Simulation summary

[DFT (r2SCAN)] Ag3Al (C2/m), (100) surface, 8.0 Å film: mean nearest-neighbour distance = 2.721 angstrom, vertical distance between the film's topmost and bottommost nuclei = 6.579 angstrom, shortest interatomic distance d_min = 2.676 angstrom
[hybrid DFT (HSE06)] BaSnF6 (Fm-3m): V/N = 24 Å3/atom
[DFT (r2SCAN)] RbMg4Sb3 (R-3m), substitutional indium on the magnesium site (4-fold site), on 1 of 16 sublattice sites (remark: doubtful: the moment doesn't fit the electron count, so bands are partly filled on this k-mesh): total spin magnetic moment of the cell = 0.556 μ_B, maximum atom-resolved spin moment = 0.100 μ_B
[DFT (PBEsol)] MgFe4Sn6 (I-42m), (100)-oriented surface, 9.8 Å slab: density of states within about 0.2 eV of the Fermi energy = 0.794 states/eV per atom, maximum atom-resolved spin moment = 2.369 μ_B
[DFT (r2SCAN)] KHBr2 (I4/mcm): V/N = 28 Å3/atom
[PBEsol+DMFT] Ta3VW2 (P4/mmm), (110)-oriented surface, 4.5 Å slab: largest long-lived d-shell local moment in the paramagnetic state = 0.520 μ_B, maximum equal-time d-shell moment = 1.983 μ_B, quasiparticle mass renormalisation = 1.119
[hybrid DFT (HSE06)] Hf2Ta3VC6 (P3m1), substitutional scandium on the hafnium site (site 2 of 2), on 1 of 8 sublattice sites: density of states within about 0.4 eV of the Fermi energy = 0.219 states/eV per atom
[DFT (r2SCAN)] NaCaLaF6 (P3), Hf substituting for La, 1 in 6: maximum atom-resolved spin moment = 0.182 μ_B